Calculated properties

monoclinic WO3 in P21/c; DFT-PBEsol; calculated smallest direct gap 1.337 eV; vs lab value: smallest direct gap 3.5 eV (direct optical gap, photoelectrochemical)
Li6V2O7 in C2/m, #12; PBE+U; formation energy -2.41 eV per atom
Mo2S3Se, sheet, -0.5% biaxial strain in its plane; DFT-PBEsol; energy relative to the unstrained cell 0.899 meV/atom; mean in-plane stress, positive in tension -0.847 N/m
AgCd2InS4 in Pmn21, #31, fixed AgCd2GaS4 cell; HSE06@PBE; calculated band gap 1.91 eV
CuPt-ordered Ga0.5Al0.5As, at 0.5 gigapascals; DFT (LDA); calculated band gap 0.91 eV
PdSeS in P21/c, +2% uniaxial strain along [001]; rev-vdW-DF2; calculated band gap 0.00 eV; vs lab value: unstrained PdSeS (PdS2 type): band gap 0.65 eV
CdI2-type SiS2 in P-3m1, #164; PET-MAD-S 1.6 (machine-learned potential) (remark: doubtful: it includes the strain energy of another functional's geometry); formation energy -0.64 eV per atom; vs lab value: SiS2 (Ibam): formation enthalpy -250.6 kJ/mol (298 K)
RuMo2Pd in P4/mmm, #123; PET-OMat-S (machine-learned potential); volume 15.6 Å³ per atom